First-principles data

Within r2SCAN+rVV10, wurtzite AlN with In on 33.3% of the cation sites ((0001) film at +3% biaxial strain, one quasi-random Al32In16N48 cell, lowest unconstrained path found for polarization reversal in 48 formula units) (remark: not checked against measurements) is found to have a ferroelectric switching barrier of 82.2 meV per formula unit.
Within r2SCAN+rVV10, polar o-ZrO2 with 6.25% of the cations replaced by Ti (no applied stress, one quasirandom Zr30Ti2O64 supercell, lowest-energy route found for polarity inversion of 32 f.u., path unconstrained) (remark: not checked against measurements; the saddle is unconfirmed) is found to have a ferroelectric switching barrier of 28.7 meV per formula unit.
Within HSE06 on r2SCAN+rVV10 geometries, HfO2 in the polar orthorhombic Pca2_1 structure with Al replacing 6.25% and Ce replacing 3.12% of the cations, charge-balanced by vacancies on 1.56% of the O sites (zero external stress, single Hf29Al2CeO63 SQS cell, concerted ferroelectric switching via tetragonal geometry) (remark: not checked against measurements; the tetragonal structure is distorted) is found to have a ferroelectric switching barrier of 40.1 meV per formula unit.
Within DFT-LDA, wurtzite GaN containing 33.3 at.% lutetium relative to total cations (no applied stress, one quasirandom Ga32Lu16N48 supercell, lowest-energy route found for polarity inversion of 48 f.u., path unconstrained) (remark: not checked against measurements) is found to have a ferroelectric switching barrier of 71.8 meV per formula unit.
polar Pca2₁ HfO2 with cation-site V and anion-site N fractions of 3.12% and 1.56% respectively (zero external stress, single Hf31VO63N SQS cell, concerted ferroelectric switching via tetragonal geometry) was studied in r2SCAN+rVV10 (remark: not checked against measurements; the tetragonal structure is distorted), where its ferroelectric switching barrier equals 80.9 meV per formula unit, its reaction energy of polarization switching, E_final − E_initial, without dopant rearrangement equals 2.9 meV per formula unit and its ferroelectric polarization P_s along c, half of the total reversal 2P_s equals 51.8 μC/cm².
Within HSE06 on r2SCAN+rVV10 geometries, polar o-Hf0.5Zr0.5O2 with 6.25% of the cations replaced by Si ((111)-oriented film at 0% epitaxial strain, biaxial, one Hf15Zr15Si2O64 special quasirandom structure, uniform switching through the Pbcm phase, oxygen ions passing through the cation planes) (remark: not checked against measurements) is found to have a ferroelectric switching barrier of 213.0 meV per formula unit.
Sr-doped polar orthorhombic HfO2 (Pca2₁) with Sr on 3.12% of cation sites and charge-compensating vacancies on 1.56% of O sites ((111) film, +3% biaxial strain, Hf31SrO63 SQS cell, homogeneous polarization switching with polar and spacer layers interchanged) was studied in GGA-PBEsol (remark: not checked against measurements), where its ferroelectric switching barrier equals 48.3 meV per formula unit, its reaction energy of polarization switching, E_final − E_initial, without dopant rearrangement equals 7.7 meV per formula unit and its ferroelectric polarization P_s along c, half of the total reversal 2P_s equals 41.6 μC/cm².
Within DFT-LDA, wurtzite-type GaN with zinc substituted on 8.33% and niobium on 4.17% of the cation sites (no applied stress, one quasirandom Ga42Zn4Nb2N48 supercell, lowest-energy route found for polarity inversion of 48 f.u., path unconstrained) (remark: not checked against measurements) is found to have a ferroelectric switching barrier of 114.0 meV per formula unit.
polar orthorhombic (Pca21) HfO2 (stress-free, uniform polarization reversal through the tetragonal structure) was studied in r2SCAN+rVV10 (remark: not checked against measurements), where its ferroelectric switching barrier equals 85.6 meV per formula unit.
polar orthorhombic (Pca21) ZrO2 with Mg on 3.12% of the cation sites and compensating vacancies on 1.56% of the O sites ((001) film at -1% biaxial strain, one quasi-random Zr31MgO63 cell, uniform polarization reversal through the tetragonal structure) was studied in GGA-PBEsol (remark: not checked against measurements), where its ferroelectric switching barrier equals 31.3 meV per formula unit, its reaction energy of polarization switching, E_final − E_initial, without dopant rearrangement equals 7.9 meV per formula unit and its ferroelectric polarization P_s along c, half of the total reversal 2P_s equals 53.1 μC/cm².
Within r2SCAN meta-GGA, polar o-ZrO2 with 6.25% of the cations replaced by Si ((001) film, -2% biaxial strain, Zr30Si2O64 SQS cell, homogeneous polarization switching with polar and spacer layers interchanged) (remark: not checked against measurements) is found to have a ferroelectric switching barrier of 13.5 meV per formula unit, a reaction energy of polarization switching, E_final − E_initial, without dopant rearrangement of -3.8 meV per formula unit and a ferroelectric polarization P_s along c, half of the total reversal 2P_s of 38.7 μC/cm².
Within HSE06 on r2SCAN+rVV10 geometries, wurtzite Al0.67Sc0.33N with Mg on 2.08% of the cation sites and Ti on 2.08% of the cation sites (stress-free, one quasi-random Al30Sc16TiMgN48 cell, lowest unconstrained path found for polarization reversal in 48 formula units) (remark: not checked against measurements) is found to have a ferroelectric switching barrier of 57.4 meV per formula unit.
Within r2SCAN meta-GGA, Al0.67Sc0.33N in the wurtzite structure with 2.08% of its cations and 2.08% of its nitrogen atoms removed to form compensating vacancies (zero pressure, single Al31Sc16N47 SQS realization, uniform (no nucleation or domain walls) switching through the layered hexagonal structure) (remark: not checked against measurements) is found to have a ferroelectric switching barrier of 64.1 meV per formula unit and a reaction energy of polarization switching, E_final − E_initial, without dopant rearrangement of -3.6 meV per formula unit.
Within GGA-PBEsol, orthorhombic Pca2₁ ZrO2 with Ce on 6.25% of cation sites, the dopants ordered in consecutive neighbouring cation planes perpendicular to the polar phase's b axis (zero stress, Zr30Ce2O64 supercell, homogeneous switching with the polar and spacer layers exchanging roles) (remark: not checked against measurements) is found to have a ferroelectric switching barrier of 32.3 meV per formula unit, a reaction energy of polarization switching, E_final − E_initial, without dopant rearrangement of -0.2 meV per formula unit and a ferroelectric polarization P_s along c, half of the total reversal 2P_s of 51.7 μC/cm².
Within GGA-PBEsol, wurtzite AlN containing 16.7 at.% lutetium relative to total cations ((0001) thin film, -1% epitaxial strain, one Al40Lu8N48 SQS supercell, lowest unconstrained path found for ferroelectric switching of 48 f.u.) (remark: not checked against measurements) is found to have a ferroelectric switching barrier of 74.3 meV per formula unit.
Within r2SCAN meta-GGA, wurtzite Al0.75Sc0.25N containing 16.7 at.% gallium relative to total cations (+3% biaxially strained (0001) film, disorder represented by a single Al28Sc12Ga8N48 SQS, concerted polarization flip through the flat-layered hexagonal structure) (remark: not checked against measurements) is found to have a ferroelectric switching barrier of 162.4 meV per formula unit and a reaction energy of polarization switching, E_final − E_initial, without dopant rearrangement of 4.3 meV per formula unit.